DFT results

Crystal & Space group & System & Functional & Remark & Result \\
\hline
IrO$_{2}$ (iridium dioxide) & No. 136 & N bound to the O vacancy, N with 3 Ir and 1 O neighbors, incl. vacancy formation, μ_N from NH$_{3}$ with H$_{2}$ released, μ_O from pure O & r2SCAN+rVV10 on rescaled r2SCAN geometries & not checked against measurements & E$_{sol}$ (no ZPE) 2.92 eV; solution energy including r2SCAN zero-point energy 2.53 eV \\
W$_{2}$C (tungsten semicarbide) & No. 162 & Y at the W position, element-rich limits at μ$_{i}$ = μ$_{i}$(pure element) or where a vacancy formation energy reaches zero, other compounds neglected & optB86b-vdW on r2SCAN geometries & not checked against measurements & defect formation energy of dissolved Y, W-rich chemical potentials, bulk Y reference 0.07 eV; defect formation energy of dissolved Y, C-rich chemical potentials, bulk Y reference -0.01 eV \\
ZrN (zirconium mononitride) & No. 225 & interstitial He atom, lowest-energy site, He coordinated by 4 N and 4 Zr, relative to He gas & DFT-r2SCAN & not checked against measurements & E$_{sol}$ (no ZPE) 4.00 eV; ZPE-corrected solution energy 4.13 eV \\
TaN (tantalum mononitride) & No. 187 & Sb at the N position, element-rich limits at μ$_{i}$ = μ$_{i}$(pure element) or where a vacancy formation energy reaches zero, other compounds neglected & DFT-r2SCAN & not checked against measurements & defect formation energy of dissolved Sb, Ta-rich chemical potentials, bulk Sb reference 8.72 eV; defect formation energy of dissolved Sb, N-rich chemical potentials, bulk Sb reference 11.37 eV \\
an extra Co atom in amorphous Si4O5N2 & - & charge -1, Fermi level at mid-gap, mean over cells' lowest sites & DFT-r2SCAN & not checked against measurements; a learned potential made the glass & heat of solution relative to bulk Co 2.73 eV; E$_{sol}$ vs. isolated Co atom -1.90 eV \\
V2N & P-31m & Ca on V's site, rich limits set by the pure elements or spontaneous vacancies, ignoring other compounds & RPBE on r2SCAN geometries & not checked against measurements & defect formation energy of dissolved Ca, V-rich chemical potentials, bulk Ca reference 3.10 eV; defect formation energy of dissolved Ca, N-rich chemical potentials, bulk Ca reference 1.82 eV \\
interstitially incorporated Ta in amorphous Ni$_{50}$Ta$_{50}$ & - & relaxed from the largest voids, site-averaged & PBEsol on r2SCAN geometries & not checked against measurements; a learned potential made the glass & heat of solution relative to bulk Ta 1.19 eV \\
OsAl & Pm-3m & Ru on Os's site & PBEsol on r2SCAN geometries & not checked against measurements & heat of solution of ruthenium (references: bulk Ru and bulk Os) -0.54 eV \\
RhAl (rhodium aluminide) & No. 221 & Li at the Al position, element-rich limits at μ$_{i}$ = μ$_{i}$(pure element) or where a vacancy formation energy reaches zero, other compounds neglected & PBEsol on r2SCAN geometries & not checked against measurements; may not be converged with the cell's size & defect formation energy of dissolved Li, Rh-rich chemical potentials, bulk Li reference -1.63 eV; defect formation energy of dissolved Li, Al-rich chemical potentials, bulk Li reference 0.30 eV \\
NbN (niobium mononitride) & No. 187 & Cd at the N position & RPBE on r2SCAN geometries & not checked against measurements; a structure wasn't relaxed in its final electronic state & defect formation energy of dissolved Cd, chemical potentials set by bulk Cd and N$_{2}$ 11.77 eV \\
an extra Mg atom in amorphous La2Si2O7 & - & charge +2, Fermi level at mid-gap, mean over cells' lowest sites & HSE06 on r2SCAN geometries & not checked against measurements; a learned potential made the glass; the glass settled further in some cells & E$_{sol}$ vs. isolated Mg atom -5.21 eV \\
Pt (platinum) & No. 225 & interstitial S atom, ground-state configuration, S adjacent to 4 Pt, S$_{2}$ gas as the S reservoir & DFT-r2SCAN & not checked against measurements; run without spin, though r2SCAN would give the crystal moments; the small cell strains the interstitial, raising its energy & E$_{sol}$ (no ZPE) 1.83 eV; ZPE-corrected solution energy 1.90 eV \\
RhSi (rhodium monosilicide) & No. 62 & interstitial Zn atom & RPBE on r2SCAN geometries & not checked against measurements & dissolution energy of Zn, referenced to bulk Zn 2.51 eV \\
an extra Rh atom in amorphous TiSi2O6 & - & charge 0, mean over cells' lowest sites & DFT-r2SCAN & not checked against measurements; a learned potential made the glass & heat of solution relative to bulk Rh 2.56 eV; E$_{sol}$ vs. isolated Rh atom -2.85 eV \\
interstitially incorporated Rh in amorphous Sc$_{2}$O$_{3}$ & - & net charge 0, mean of per-cell minimum-energy sites & PBEsol on r2SCAN geometries & not checked against measurements; a learned potential made the glass; the glass settled further in some cells & heat of solution relative to bulk Rh 2.66 eV; E$_{sol}$ vs. isolated Rh atom -4.01 eV \\
Ta4N5 & I4/m & Cr on Ta's site, rich limits set by the pure elements or spontaneous vacancies, ignoring other compounds & DFT-r2SCAN & not checked against measurements & defect formation energy of dissolved Cr, Ta-rich chemical potentials, bulk Cr reference 1.15 eV; defect formation energy of dissolved Cr, N-rich chemical potentials, bulk Cr reference -0.81 eV \\